Relaxed structures from a DFT study of these cases:
- N on O's site with added H near the interface of amorphous SiO2 on amorphous InGaZnO4
- N on O's site near the interface of amorphous SiO2 on amorphous InGaZnO4

They can include metastable forms and reference structures, such as a clean host or a free molecule. Learned potentials proposed many of the starting structures, and made any amorphous part.

A periodic cell (Ga20In20NO149Si35Zn20, charge +4, net moment 1 μB), relaxed in r2SCAN:
245
Lattice="11 0 0 0 11 0 0 0 26.3236" pbc="T T T"
O 6.873 4.513 0.054
Si 9.284 10.062 0.15
O 4.676 10.258 0.099
O 7.594 9.943 0.22
Zn 8.885 2.102 0.416
O 6.722 1.873 0.481
Zn 0.413 5.77 0.473
O 1.502 7.452 0.486
O 9.749 0.496 0.636
O 4.626 3.699 0.579
Ga 6.226 0.125 0.705
O 2.089 2.49 0.686
In 5.334 5.772 0.841
O 2.02 10.37 0.798
O 9.518 6.023 0.962
O 6.508 7.481 1.131
O 9.948 8.978 1.194
In 8.495 7.53 1.806
Ga 0.828 8.694 1.801
Zn 2.984 3.838 1.89
O 9.091 3.291 1.972
In 1.842 0.982 2.122
O 1.045 4.723 2.124
O 5.957 10.834 2.496
O 4.255 5.393 2.637
Zn 4.576 9.394 2.652
Ga 10.686 3.596 2.767
O 2.689 8.419 2.788
Zn 7.763 2.539 3.03
O 10.959 7.523 3.131
O 0.656 10.192 3.13
O 0.399 1.993 3.292
O 5.948 2.867 3.287
O 3.061 2.524 3.401
O 3.391 10.914 3.356
O 8.022 8.569 3.55
Zn 3.678 6.971 3.634
Zn 0.773 5.9 3.717
Ga 5.504 4.565 3.769
O 6.979 5.668 3.795
Zn 7.405 10.364 3.759
In 4.893 1.23 3.994
O 8.42 1.08 4.116
Ga 2.192 9.726 4.062
O 5.026 8.263 4.325
In 10.465 0.505 4.391
O 10.389 4.464 4.474
In 9.832 8.358 4.687
Zn 6.775 7.465 4.777
O 2.376 6.134 4.861
Ga 2.34 2.214 5.088
In 8.432 4.935 5.145
O 6.141 10.921 5.234
O 1.354 0.682 5.471
O 4.798 4.667 5.469
O 9.589 10.145 5.629
O 8.524 6.937 5.706
O 7.386 3.285 5.807
O 2.333 9.116 5.76
O 3.958 1.699 5.866
Zn 5.028 9.393 6.003
O 0.048 7.302 6.09
In 7.639 1.154 6.159
O 1.798 3.633 6.183
Ga 1.829 7.416 6.151
Ga 3.146 4.993 6.296
Zn 10.922 3.859 6.431
Ga 5.748 3.755 6.833
O 6.273 8.186 6.994
N 9.888 1.999 7.233
In 1.877 10.69 7.229
O 9.513 4.92 7.274
Ga 9.718 6.788 7.261
O 2.714 6.477 7.418
O 6.028 2.023 7.532
O 4.092 10.247 7.54
Ga 4.432 1.09 7.611
O 10.783 1.213 7.77
O 3.986 4.089 7.791
O 6.676 5.088 7.792
O 7.637 0.016 7.936
Ga 7.489 9.174 7.987
O 9.001 8.184 8.199
O 9.098 2.459 8.31
Zn 5.757 6.731 8.319
O 2.679 1.424 8.398
Ga 8.11 4.144 8.543
Ga 2.556 3.293 8.589
O 1.335 9.284 8.643
O 0.769 3.752 8.881
O 0.153 6.769 8.887
Zn 10.491 8.755 9.189
Ga 6.92 1.163 9.294
In 2.265 7.262 9.362
O 4.403 7.629 9.409
O 5.073 0.755 9.593
Zn 10.863 2.127 9.592
Ga 10.799 5.17 9.669
O 6.784 9.048 9.719
In 4.783 9.637 9.651
O 7.053 3.025 9.791
O 8.96 5.051 9.943
O 3.361 3.234 10.35
Zn 5.311 3.804 10.407
O 6.07 5.678 10.573
Zn 1.26 9.956 10.553
In 3.172 1.193 10.736
O 3.098 5.926 10.746
O 10.051 9.992 10.651
O 0.989 0.92 10.762
O 7.725 0.585 10.915
O 3.228 10.149 10.996
O 1.463 8.141 11.246
O 9.861 2.391 11.336
Ga 7.815 5.776 11.283
Ga 4.675 6.672 11.289
In 8.072 9.49 11.293
O 0.497 5.059 11.372
Zn 2.386 4.401 11.573
Ga 10.361 0.596 11.689
O 8.483 7.388 11.758
In 7.768 2.458 11.874
O 4.883 8.31 12.141
O 5.62 2.742 12.159
Zn 10.495 3.865 12.564
O 7.733 4.474 12.599
In 0.493 6.869 12.596
O 3.28 1.517 12.837
In 2.913 8.996 12.864
O 4.581 5.659 13.105
Si 4.859 1.772 13.301
O 9.914 10.902 13.283
O 7.477 9.49 13.357
O 5.696 0.437 13.469
O 2.31 4.397 13.531
O 10.259 5.518 13.641
O 2.349 7.016 13.634
O 10.425 8.312 13.639
Zn 8.579 7.744 13.725
Ga 5.818 8.723 13.698
O 1.391 10.112 13.665
O 0.043 2.573 13.932
In 6.035 4.324 13.936
O 8.346 1.983 13.981
Si 3.212 5.698 14.028
Si 10.867 9.821 14.072
Zn 7.462 0.25 14.261
In 2.196 2.493 14.41
O 6.699 7.244 14.399
O 4.683 2.798 14.537
O 4.248 9.151 14.61
Si 9.677 2.431 14.862
Si 9.915 5.371 15.226
O 9.328 3.895 15.459
O 3.604 5.604 15.578
O 8.793 6.517 15.573
O 10.392 9.92 15.629
O 6.609 4.969 15.741
Si 7.146 6.455 15.78
O 9.996 1.453 16.087
O 0.246 5.618 16.079
Si 4.213 9.728 16.162
O 5.558 10.627 16.229
O 2.034 2.088 16.312
O 7.989 10.89 16.379
O 2.9 10.594 16.467
Si 9.637 10.965 16.594
Si 3.689 5.093 17.136
O 6.726 7.301 17.07
O 4.457 3.695 17.158
O 4.389 8.525 17.2
Si 6.626 0.217 17.288
Si 2.555 0.96 17.325
O 6.393 1.807 17.43
Si 0.664 5.511 17.644
O 2.179 4.948 17.689
O 4.54 6.116 18.048
Si 5.375 7.485 17.959
O 3.914 1.36 18.125
Si 5.054 2.513 18.061
O 9.991 10.719 18.126
O 0.615 7.009 18.25
O 1.401 0.696 18.409
O 10.62 4.552 18.422
O 6.592 10.493 18.717
Si 10.939 0.649 19.083
O 10.147 2.057 19.156
O 5.895 8.053 19.38
O 5.463 3.086 19.514
O 2.64 8.125 19.576
Si 10.365 3.562 19.686
Si 1.199 7.388 19.706
Si 5.963 9.595 19.924
O 4.42 9.953 20.274
O 3.157 3.972 20.382
O 0.099 0.013 20.543
O 1.401 6.012 20.519
O 0.208 8.381 20.505
O 0.676 3.502 20.614
O 9.115 4.083 20.602
Si 4.725 3.86 20.718
Si 3.356 8.87 20.833
O 5.25 5.384 20.902
Si 1.806 4.547 21.036
O 6.8 9.792 21.274
Si 0.607 9.715 21.352
O 2.206 9.677 21.633
O 4.04 7.705 21.753
O 4.925 3.045 22.098
Si 4.994 6.445 22.094
Si 8.815 3.983 22.19
O 7.524 3.071 22.485
O 6.453 7.01 22.46
O 1.944 4.661 22.639
O 6.104 0.852 22.844
O 10.89 9.74 22.783
Si 6.803 10.399 22.791
O 10.162 3.438 22.905
O 8.538 5.425 22.95
O 8.889 8.057 22.906
Si 6.121 2.444 22.993
O 8.38 10.634 23.133
Si 7.847 6.882 23.217
O 4.352 5.605 23.361
Si 9.464 9.484 23.445
Si 2.904 5.035 23.863
O 6.095 9.434 23.863
O 5.823 2.849 24.546
Si 10.542 3.415 24.472
O 2.275 6.296 24.698
O 0.7 2.326 24.764
O 2.951 3.676 24.778
O 7.553 6.875 24.837
O 2.775 9.056 25.045
O 9.71 9.473 25.04
O 2.941 0.886 25.131
O 10.843 4.89 25.128
O 9.081 3.123 25.184
Si 2.205 2.347 25.38
In 8.675 5.215 25.596
Si 2.691 7.537 25.649
In 6.132 8.416 25.58
Si 3.088 10.432 25.876
Si 5.95 3.176 26.111
O 4.244 7.242 26.124

A periodic cell (Ga20HIn20NO149Si35Zn20, charge +6), relaxed in r2SCAN:
246
Lattice="11 0 0 0 11 0 0 0 26.3236" pbc="T T T"
O 6.806 4.554 0.107
O 7.427 9.918 0.103
Si 9.087 10.114 0.129
O 4.555 10.276 0.089
Zn 8.903 2.162 0.399
Zn 0.311 5.813 0.394
O 1.406 7.511 0.417
O 6.617 1.906 0.492
O 4.551 3.733 0.534
O 2.032 2.411 0.645
Ga 6.134 0.156 0.666
O 1.863 10.312 0.693
In 5.233 5.803 0.833
O 9.447 0.476 0.862
O 9.403 6.078 0.939
O 9.748 8.962 1.115
O 6.207 7.663 1.268
Ga 0.599 8.923 1.469
In 8.246 7.529 1.719
Zn 3.007 3.741 1.803
O 9.239 3.241 1.996
O 1.168 4.792 2.006
In 1.92 0.947 2.122
Zn 4.838 9.145 2.492
O 6.039 10.775 2.466
O 4.388 5.293 2.703
O 3.065 8.069 2.719
Ga 10.803 3.728 2.816
Zn 1.731 6.376 2.977
O 0.353 7.706 2.979
O 0.725 10.277 3.004
Zn 7.982 2.392 3.052
O 3.433 10.721 3.193
O 3.191 2.434 3.305
O 0.585 2.124 3.392
O 6.219 2.698 3.628
O 8.184 8.514 3.561
Ga 2.259 9.409 3.73
Zn 7.463 10.297 3.749
Ga 5.621 4.413 3.797
O 7.027 5.616 3.893
Zn 4.206 6.874 3.876
In 4.858 1.088 3.952
O 8.571 0.956 4.293
In 10.604 0.512 4.378
O 10.245 4.493 4.409
O 5.301 8.316 4.404
In 10.02 7.941 4.503
O 2.622 6.179 4.796
Ga 2.27 2.269 4.994
Zn 6.945 7.473 4.958
O 6.206 10.895 5.201
In 8.408 4.86 5.261
O 4.917 4.592 5.504
O 2.065 9.091 5.515
O 10.063 9.774 5.511
O 1.19 0.89 5.663
O 3.863 1.636 5.761
O 8.632 6.899 5.75
O 0.172 6.833 6.018
O 1.872 3.768 6.052
Zn 0.212 4.664 6.078
Ga 1.91 7.385 6.054
Zn 5.135 9.393 6.058
In 7.473 1.219 6.196
Ga 3.256 5.017 6.277
O 7.607 3.319 6.388
H 9.848 9.675 6.455
Ga 5.71 3.786 7.018
O 6.387 8.195 7.061
In 1.896 10.587 7.098
O 9.617 4.95 7.333
Ga 9.8 6.836 7.335
O 3.981 10.218 7.322
O 2.8 6.543 7.383
Ga 4.31 1.012 7.513
O 5.856 1.981 7.538
N 9.72 1.466 7.557
O 3.989 4.157 7.827
O 6.651 5.184 7.86
O 9.251 8.508 7.929
O 7.59 0.033 7.955
O 10.631 0.746 7.963
Ga 7.54 9.183 8.103
O 2.68 1.429 8.419
O 9.449 2.404 8.38
Ga 8.127 4.136 8.418
Zn 5.762 6.793 8.412
Ga 2.628 3.292 8.645
O 1.392 9.267 8.618
O 0.869 3.768 8.933
O 0.114 6.801 8.893
Ga 6.827 1.104 9.342
In 2.34 7.323 9.339
Zn 10.56 8.739 9.317
O 4.455 7.709 9.474
O 5.056 0.55 9.613
Ga 10.8 5.154 9.632
Zn 0.062 2.172 9.697
O 7.105 2.968 9.665
O 8.958 4.996 9.898
O 6.996 8.928 9.851
In 5.017 9.529 10.234
O 3.443 3.236 10.378
Zn 5.4 3.807 10.45
Zn 1.366 9.994 10.507
O 6.104 5.677 10.63
O 3.112 5.93 10.707
O 10.16 10.062 10.676
O 1.107 0.957 10.838
In 3.284 1.191 10.761
O 7.671 0.53 10.925
O 1.435 8.155 11.209
O 3.243 10.156 11.176
Ga 7.876 5.758 11.278
O 9.906 2.357 11.354
O 0.48 5.061 11.351
Ga 4.674 6.598 11.381
In 8.265 9.515 11.438
Zn 2.379 4.413 11.548
Ga 10.522 0.629 11.802
O 8.646 7.332 11.784
In 7.814 2.398 11.864
O 5.661 2.611 12.061
O 4.931 8.305 12.153
In 0.434 6.88 12.542
Zn 10.481 3.88 12.571
O 7.751 4.423 12.57
O 3.324 1.535 12.872
In 2.845 8.994 12.964
O 4.581 5.62 13.116
Si 4.923 1.734 13.29
O 9.857 10.843 13.272
O 5.686 0.34 13.43
O 7.505 9.45 13.423
O 2.313 4.353 13.511
O 10.25 5.516 13.639
O 2.333 6.978 13.572
O 10.437 8.293 13.687
O 1.336 10.166 13.72
Zn 8.583 7.687 13.776
Ga 5.817 8.745 13.759
O 0.004 2.519 13.898
O 8.321 1.957 13.981
In 6.115 4.323 13.977
Si 3.189 5.663 14.024
Si 10.822 9.808 14.128
Zn 7.422 0.237 14.321
In 2.137 2.437 14.372
O 6.659 7.219 14.414
O 4.882 2.758 14.525
O 4.214 9.135 14.638
Si 9.648 2.417 14.86
Si 9.904 5.372 15.225
O 9.315 3.892 15.433
O 3.56 5.611 15.574
O 8.773 6.517 15.569
O 10.315 9.912 15.666
O 6.603 4.978 15.799
Si 7.122 6.468 15.818
O 9.975 1.45 16.087
O 0.232 5.629 16.068
Si 4.166 9.745 16.192
O 5.506 10.656 16.22
O 2.041 2.12 16.285
O 7.933 10.923 16.389
O 2.847 10.606 16.486
Si 9.58 10.98 16.625
O 4.401 3.701 17.143
Si 3.646 5.106 17.138
O 6.703 7.34 17.086
O 4.358 8.549 17.23
Si 6.563 0.243 17.3
Si 2.506 0.99 17.327
O 6.339 1.828 17.456
Si 0.626 5.543 17.642
O 2.14 4.982 17.705
O 4.518 6.123 18.037
Si 5.343 7.497 17.977
O 3.857 1.377 18.143
Si 4.995 2.536 18.071
O 0.564 7.045 18.235
O 9.918 10.761 18.16
O 1.31 0.779 18.376
O 10.558 4.596 18.403
O 6.523 10.494 18.712
Si 10.865 0.724 19.089
O 10.041 2.117 19.167
O 5.844 8.057 19.407
O 5.39 3.133 19.518
O 2.576 8.141 19.587
Si 10.285 3.627 19.677
Si 1.119 7.434 19.698
Si 5.897 9.607 19.925
O 4.358 9.966 20.285
O 3.09 4.075 20.359
O 0.063 0.098 20.549
O 1.279 6.068 20.544
O 0.129 8.456 20.462
O 0.606 3.538 20.59
O 9.057 4.207 20.603
Si 4.65 3.924 20.707
Si 3.283 8.895 20.842
O 5.213 5.433 20.918
Si 1.719 4.597 21.015
Si 0.538 9.773 21.328
O 6.743 9.827 21.268
O 2.131 9.705 21.639
O 3.954 7.732 21.78
O 4.817 3.112 22.098
Si 4.913 6.478 22.109
Si 8.727 4.07 22.178
O 7.428 3.165 22.438
O 6.356 7.061 22.533
O 1.853 4.655 22.625
O 10.796 9.786 22.75
O 6.023 0.929 22.8
Si 6.701 10.466 22.764
O 10.067 3.488 22.882
Si 6.039 2.517 22.957
O 8.799 8.118 23.042
O 8.445 5.479 23.051
O 8.271 10.698 23.143
Si 7.743 6.947 23.295
O 4.26 5.621 23.368
Si 9.387 9.585 23.448
Si 2.825 5.003 23.837
O 5.939 9.533 23.829
Si 10.444 3.423 24.439
O 5.791 2.922 24.527
O 2.867 3.634 24.746
O 2.163 6.233 24.711
O 0.583 2.324 24.759
O 7.409 6.938 24.927
O 2.724 9.025 24.954
O 9.706 9.716 25.037
O 2.817 0.844 25.057
O 8.977 3.121 25.149
O 10.728 4.894 25.117
Si 2.107 2.311 25.33
In 8.582 5.225 25.55
In 5.924 8.467 25.505
Si 2.603 7.517 25.577
Si 2.986 10.401 25.794
O 4.158 7.219 26.049
Si 5.894 3.21 26.092

A periodic cell (Ga20HIn20NO149Si35Zn20, charge +6), relaxed in r2SCAN:
246
Lattice="11 0 0 0 11 0 0 0 26.3236" pbc="T T T"
O 6.863 4.508 0.047
Si 9.215 10.049 0.131
O 7.538 9.905 0.183
O 4.612 10.252 0.156
Zn 8.926 2.081 0.334
Zn 0.413 5.781 0.372
O 1.471 7.475 0.439
O 6.719 1.864 0.483
O 4.627 3.664 0.569
Ga 6.203 0.119 0.665
O 9.659 0.453 0.717
O 2.088 2.429 0.664
O 1.941 10.325 0.741
In 5.303 5.753 0.794
O 9.522 6.017 0.952
O 6.404 7.512 1.159
O 9.877 8.942 1.162
Ga 0.743 8.809 1.599
In 8.402 7.491 1.733
Zn 3.015 3.779 1.832
O 9.125 3.263 1.906
O 1.092 4.694 2.014
In 1.86 0.96 2.127
Zn 4.656 9.359 2.494
O 5.996 10.822 2.481
O 4.328 5.324 2.633
O 2.964 8.33 2.65
Ga 10.711 3.603 2.708
Zn 7.84 2.406 2.917
O 0.726 10.226 3.027
O 0.225 7.647 3.129
O 0.418 2.012 3.28
O 3.096 2.521 3.397
O 6.084 2.777 3.438
Zn 1.017 5.973 3.449
O 3.385 10.87 3.358
O 8.126 8.531 3.528
Zn 3.878 6.934 3.632
Ga 5.575 4.496 3.742
Zn 7.441 10.308 3.715
O 7.054 5.608 3.765
Ga 2.24 9.52 3.857
In 4.872 1.178 3.978
O 8.496 1.013 4.145
O 10.378 4.561 4.341
O 5.152 8.238 4.349
In 10.562 0.466 4.384
In 9.946 8.254 4.649
Zn 6.859 7.42 4.716
O 2.49 6.133 4.801
Ga 2.366 2.299 5.106
In 8.449 4.888 5.141
O 6.192 10.884 5.226
O 4.921 4.668 5.465
O 1.284 0.897 5.607
O 1.969 9.074 5.591
O 9.864 10.014 5.645
O 8.55 6.933 5.704
O 4.037 1.848 5.854
Zn 5.069 9.337 5.972
In 7.576 1.18 6.078
O 7.481 3.286 6.054
Zn 0.194 4.631 6.145
O 0.11 6.817 6.056
Ga 1.848 7.358 6.091
O 1.887 3.766 6.218
Ga 3.295 5.05 6.274
Ga 5.746 3.699 6.884
O 6.221 8.145 7.093
In 1.842 10.604 7.117
O 3.95 10.244 7.236
O 9.521 4.915 7.29
Ga 9.684 6.795 7.278
O 2.865 6.567 7.376
Ga 4.365 0.996 7.532
N 9.707 1.685 7.512
O 6.034 1.868 7.586
O 4.067 4.129 7.81
O 6.618 5.13 7.799
O 10.678 1.031 7.907
O 7.778 10.918 7.996
Ga 7.418 8.967 8.145
O 9.072 8.237 8.195
Zn 5.581 6.682 8.329
H 8.698 10.871 8.307
O 2.688 1.435 8.388
O 9.3 2.505 8.391
Ga 2.604 3.305 8.533
Ga 8.074 4.25 8.519
O 1.354 9.287 8.642
O 0.839 3.795 8.906
O 0.192 6.776 8.877
In 2.31 7.327 9.347
Zn 10.547 8.661 9.33
Ga 6.751 1.228 9.371
O 4.415 7.705 9.492
O 5.019 0.562 9.573
Zn 0.043 2.24 9.707
O 7.067 3.071 9.726
Ga 10.817 5.187 9.665
O 8.964 5.088 9.932
O 6.92 9.025 9.908
In 4.95 9.542 10.245
O 3.386 3.261 10.318
Zn 5.321 3.869 10.432
Zn 1.319 10.009 10.513
O 6.082 5.716 10.611
O 10.082 10.121 10.559
In 3.232 1.23 10.732
O 3.081 5.941 10.729
O 1.064 0.978 10.813
O 7.665 0.608 10.877
O 1.402 8.18 11.228
O 3.204 10.199 11.18
O 9.869 2.399 11.345
Ga 7.837 5.815 11.309
O 0.478 5.056 11.378
Ga 4.647 6.627 11.369
In 8.235 9.57 11.46
Zn 2.375 4.4 11.552
Ga 10.464 0.653 11.741
O 8.593 7.393 11.801
In 7.772 2.446 11.897
O 5.611 2.638 12.011
O 4.889 8.323 12.164
Zn 10.462 3.894 12.59
O 7.713 4.47 12.592
In 0.456 6.877 12.572
O 3.282 1.599 12.846
In 2.834 9.029 12.98
O 4.568 5.647 13.108
O 9.819 10.814 13.187
Si 4.884 1.791 13.258
O 5.647 0.4 13.411
O 7.463 9.479 13.447
O 2.293 4.381 13.519
O 10.234 5.537 13.648
O 2.333 7.008 13.6
O 10.44 8.303 13.682
O 1.316 10.212 13.689
Zn 8.585 7.72 13.788
Ga 5.806 8.709 13.764
O 10.976 2.526 13.902
O 8.303 1.954 13.99
In 6.092 4.389 14.014
Si 3.184 5.682 14.029
Si 10.805 9.833 14.088
Zn 7.331 0.262 14.376
In 2.105 2.459 14.378
O 6.671 7.192 14.402
O 4.861 2.812 14.496
O 4.221 9.137 14.646
Si 9.622 2.433 14.871
Si 9.904 5.389 15.24
O 9.295 3.913 15.43
O 3.591 5.613 15.569
O 8.786 6.546 15.591
O 10.304 9.956 15.62
O 6.623 4.995 15.841
Si 7.139 6.487 15.836
O 9.961 1.477 16.102
O 0.242 5.625 16.073
Si 4.182 9.754 16.197
O 5.535 10.649 16.225
O 2.047 2.139 16.292
O 7.942 10.924 16.404
O 2.868 10.631 16.453
Si 9.588 10.995 16.622
O 4.433 3.704 17.139
Si 3.674 5.106 17.136
O 6.7 7.395 17.068
O 4.351 8.568 17.249
Si 6.58 0.237 17.325
Si 2.527 1 17.32
O 6.36 1.825 17.452
Si 0.651 5.532 17.648
O 2.167 4.975 17.691
O 4.543 6.131 18.026
Si 5.348 7.516 17.982
O 3.882 1.381 18.13
Si 5.021 2.539 18.073
O 9.957 10.735 18.142
O 0.596 7.03 18.248
O 1.348 0.75 18.372
O 10.594 4.568 18.398
O 6.543 10.496 18.737
Si 10.905 0.688 19.085
O 10.091 2.084 19.149
O 5.867 8.054 19.41
O 5.427 3.127 19.516
O 2.614 8.118 19.604
Si 10.332 3.59 19.669
Si 1.157 7.41 19.716
Si 5.927 9.596 19.953
O 4.388 9.956 20.303
O 3.133 4.051 20.372
O 0.1 0.063 20.542
O 1.317 6.037 20.547
O 0.168 8.428 20.483
O 0.656 3.51 20.579
O 9.091 4.138 20.584
Si 4.695 3.906 20.72
O 5.253 5.418 20.92
Si 3.321 8.875 20.86
Si 1.761 4.57 21.029
Si 0.577 9.749 21.343
O 6.776 9.78 21.295
O 2.169 9.685 21.652
O 4.005 7.716 21.79
O 4.878 3.081 22.098
Si 4.963 6.459 22.119
Si 8.782 4.006 22.165
O 7.487 3.099 22.447
O 6.406 7.033 22.54
O 1.898 4.636 22.638
O 6.062 0.878 22.79
O 10.84 9.781 22.765
Si 6.75 10.422 22.796
O 10.134 3.437 22.858
O 8.856 8.075 22.924
Si 6.089 2.465 22.959
O 8.509 5.431 22.976
Si 7.827 6.892 23.241
O 8.32 10.649 23.171
O 4.309 5.597 23.369
Si 9.427 9.511 23.437
Si 2.869 5.002 23.851
O 6.001 9.509 23.889
Si 10.52 3.399 24.418
O 5.823 2.839 24.531
O 0.666 2.308 24.749
O 2.225 6.247 24.711
O 2.928 3.644 24.771
O 7.553 6.893 24.876
O 2.776 9.03 24.998
O 9.71 9.513 25.032
O 2.906 0.847 25.096
O 9.052 3.107 25.125
O 10.808 4.873 25.085
Si 2.178 2.31 25.351
In 6.077 8.394 25.534
In 8.668 5.193 25.572
Si 2.671 7.516 25.605
Si 3.049 10.402 25.841
Si 5.953 3.16 26.089
O 4.225 7.21 26.067

A periodic cell (Ga20HIn20NO149Si35Zn20, charge +6), relaxed in r2SCAN:
246
Lattice="11 0 0 0 11 0 0 0 26.3236" pbc="T T T"
O 6.883 4.597 0.025
Si 9.343 10.023 0.117
O 7.669 10.037 0.215
Zn 9.277 2.072 0.272
Zn 0.455 5.847 0.348
O 9.976 0.418 0.55
O 1.44 7.618 0.484
Ga 6.289 0.207 0.612
O 2.084 2.577 0.637
O 4.686 3.727 0.64
O 6.797 1.972 0.658
In 5.311 5.854 0.781
O 2.752 10.622 0.913
O 9.576 6.009 0.967
O 6.58 7.487 1.049
O 9.876 8.936 1.23
O 9.134 3.253 1.82
Zn 2.982 3.91 1.849
In 8.486 7.439 1.869
Ga 0.652 8.621 1.894
In 1.902 1.103 2.111
O 1.062 4.813 2.054
Zn 4.05 9.715 2.171
O 5.694 10.818 2.329
Zn 7.678 2.353 2.593
O 4.265 5.445 2.62
Ga 10.657 3.694 2.661
O 2.591 8.451 2.817
O 0.67 10.297 2.921
O 0.398 2.097 3.211
O 10.874 7.591 3.286
O 3.077 2.581 3.377
Zn 7.138 10.197 3.505
O 6.076 2.843 3.555
Zn 0.806 5.961 3.623
Zn 3.722 7.06 3.605
O 7.997 8.498 3.602
O 3.26 10.963 3.604
Ga 5.456 4.572 3.749
O 8.319 0.889 3.771
O 6.991 5.596 3.812
In 10.392 0.534 4.12
In 4.84 1.222 4.066
Ga 2.045 9.729 4.086
O 10.304 4.573 4.335
O 5.007 8.126 4.506
O 2.368 6.219 4.822
Zn 6.721 7.38 4.811
H 6.985 2.849 4.903
In 9.727 8.336 4.881
Ga 2.262 2.293 5.069
In 8.385 4.889 5.183
O 6.112 10.841 5.15
O 1.149 0.864 5.492
O 4.807 4.652 5.485
O 9.53 10.277 5.574
O 7.536 2.983 5.728
O 1.441 9.121 5.674
O 8.415 6.913 5.813
O 3.923 1.911 5.877
In 7.834 0.689 5.985
Zn 5.007 9.305 6.02
O 1.784 3.785 6.131
O 10.962 6.766 6.099
Ga 1.676 7.396 6.138
Zn 0.079 4.566 6.194
Ga 3.155 5.106 6.262
Ga 5.484 3.648 6.949
O 3.766 10.27 7.097
O 6.209 8.178 7.171
In 1.674 10.699 7.176
O 9.378 4.816 7.256
O 2.729 6.622 7.382
Ga 9.603 6.716 7.396
Ga 4.299 0.964 7.527
N 9.662 1.495 7.546
O 5.872 1.962 7.588
O 6.586 4.993 7.71
O 3.885 4.227 7.834
O 7.543 10.946 7.942
O 10.65 0.894 8.006
O 9.079 8.313 8.099
Ga 7.429 9.109 8.162
O 9.242 2.379 8.339
Zn 5.66 6.681 8.346
O 2.604 1.425 8.383
Ga 2.535 3.285 8.603
Ga 7.993 4.154 8.578
O 1.312 9.294 8.695
O 0.755 3.741 8.913
O 0.081 6.741 8.899
Ga 6.756 1.104 9.248
Zn 10.487 8.745 9.283
In 2.279 7.314 9.372
O 4.968 0.483 9.517
O 4.404 7.651 9.511
Zn 10.983 2.153 9.722
O 7.045 2.964 9.735
Ga 10.792 5.148 9.716
O 8.926 5.05 9.913
O 6.93 8.905 9.931
O 3.371 3.196 10.34
In 4.977 9.489 10.274
Zn 5.311 3.789 10.455
O 6.078 5.65 10.565
Zn 1.293 9.95 10.605
O 3.055 5.871 10.717
O 10.126 10.058 10.706
In 3.23 1.16 10.753
O 7.567 0.512 10.867
O 1.066 0.951 10.864
O 3.216 10.138 11.208
Ga 7.819 5.766 11.319
Ga 4.632 6.567 11.332
O 1.443 8.109 11.268
O 9.828 2.327 11.353
O 0.458 4.999 11.412
In 8.223 9.524 11.458
Zn 2.364 4.348 11.586
O 8.584 7.33 11.818
Ga 10.501 0.632 11.852
In 7.727 2.332 11.874
O 5.593 2.64 12.061
O 4.906 8.245 12.172
Zn 10.35 3.866 12.586
O 7.746 4.389 12.569
In 0.487 6.824 12.615
O 3.28 1.551 12.871
In 2.869 8.972 13.006
O 4.592 5.583 13.095
Si 4.877 1.752 13.291
O 9.849 10.815 13.309
O 5.671 0.376 13.391
O 2.313 4.339 13.544
O 7.482 9.426 13.456
O 2.369 6.957 13.635
O 10.24 5.501 13.674
O 10.455 8.265 13.699
O 1.341 10.15 13.706
Zn 8.612 7.66 13.795
Ga 5.84 8.623 13.76
O 10.975 2.486 13.864
O 8.298 1.932 14.001
In 6.12 4.311 14.009
Si 3.226 5.627 14.043
Si 10.836 9.781 14.141
Zn 7.349 0.213 14.367
In 2.09 2.42 14.391
O 6.707 7.12 14.408
O 4.861 2.76 14.539
O 4.275 9.102 14.648
Si 9.639 2.382 14.864
Si 9.937 5.342 15.27
O 9.347 3.858 15.457
O 3.651 5.556 15.579
O 8.816 6.49 15.627
O 10.375 9.876 15.691
O 6.662 4.922 15.833
Si 7.17 6.416 15.846
O 10.03 1.42 16.075
O 0.282 5.601 16.085
Si 4.247 9.756 16.181
O 5.587 10.676 16.185
O 2.078 2.121 16.312
O 2.922 10.619 16.426
O 7.998 10.91 16.386
Si 9.641 10.957 16.637
O 6.735 7.326 17.077
O 4.499 3.698 17.221
Si 3.716 5.083 17.159
Si 6.637 0.237 17.296
Si 2.573 0.969 17.319
O 4.441 8.594 17.251
O 6.414 1.817 17.482
O 2.205 4.934 17.699
Si 0.704 5.535 17.658
O 4.542 6.151 18.039
Si 5.393 7.508 17.99
O 3.93 1.343 18.129
Si 5.067 2.503 18.123
O 0.7 7.05 18.225
O 9.977 10.749 18.173
O 1.406 0.678 18.377
O 10.623 4.615 18.43
O 6.619 10.456 18.679
Si 10.965 0.674 19.102
O 10.216 2.103 19.154
O 5.925 8.047 19.415
O 2.714 8.224 19.547
O 5.447 3.029 19.6
Si 10.363 3.615 19.685
Si 1.294 7.447 19.675
Si 6.035 9.598 19.93
O 4.519 10 20.329
O 3.131 3.868 20.477
O 1.559 6.069 20.466
O 0.291 8.414 20.494
O 0.14 0.048 20.564
O 9.06 4.08 20.559
O 0.637 3.631 20.657
Si 4.703 3.812 20.797
Si 3.418 8.931 20.835
O 5.175 5.358 20.924
Si 1.827 4.606 21.06
O 6.955 9.845 21.213
Si 0.671 9.745 21.355
O 2.27 9.738 21.634
O 4.069 7.743 21.747
Si 5.016 6.478 22.074
O 4.941 3.048 22.206
Si 8.802 3.997 22.152
O 6.512 6.989 22.345
O 7.538 3.077 22.526
O 1.955 4.808 22.667
Si 6.916 10.396 22.746
O 10.175 3.467 22.831
O 8.947 8.059 22.832
O 10.97 9.731 22.799
O 6.168 0.825 22.868
O 8.562 5.435 22.924
Si 6.159 2.414 23.045
Si 7.882 6.904 23.143
O 8.477 10.647 23.155
O 4.39 5.725 23.414
Si 9.533 9.457 23.424
O 6.239 9.319 23.721
Si 2.921 5.194 23.881
Si 10.582 3.519 24.376
O 5.896 2.741 24.64
O 0.747 2.449 24.702
O 2.301 6.452 24.746
O 2.982 3.851 24.823
O 7.587 6.905 24.769
O 2.99 1.05 25.007
O 10.856 5.005 25.023
O 9.735 9.358 25.035
O 9.145 3.192 25.139
O 2.763 9.232 25.055
Si 2.243 2.484 25.33
In 6.254 8.483 25.523
In 8.694 5.272 25.558
Si 2.68 7.719 25.683
Si 3.335 10.623 25.702
O 4.965 10.414 25.942
Si 6.015 3.222 26.159
O 4.202 7.445 26.259
